Computed values

Formula  System  Method  Remark  Ionization energy [eV]
Bi2Se2Te  sheet  LDA  -  6.11
ordered In0.5Ga0.5S  sheet, bilayer, 0° twist, S atop Ga  PBE+D3(BJ)  doubtful  5.78